Computed values

wurtzite GaN (P63mc), Fe on Ga's site next to S on N's site, charge 0, spin 2, about Cs symmetry, nucleus: Ga with 4 N at 1.91 to 1.97 Å, 3.15 Å from the atom with the most spin, mean of 2 alike / PBEsol on HSE06 geometries (remark: the isotropic part lacks core polarization) / isotropic ⁶⁹Ga hyperfine coupling a 20.6 MHz / axial ⁶⁹Ga hyperfine coupling b (A∥ = a + 2b) 1.08 MHz
β-Ga2O3 (C2/m), Tc on Ga's site, charge +2, spin 1, on the Ga site with 6 O at a mean 2.00 Å, about C1 symmetry, nucleus: Ga with 4 O at 1.81 to 1.93 Å, 3.4 Å from the atom with the most spin / r²SCAN on HSE06 geometries (remark: the isotropic part lacks core polarization; in a test radical the isotropic part was over 25% off the all-electron value) / isotropic ⁶⁹Ga hyperfine coupling a 32.0 MHz / axial ⁶⁹Ga hyperfine coupling b (A∥ = a + 2b) 2.33 MHz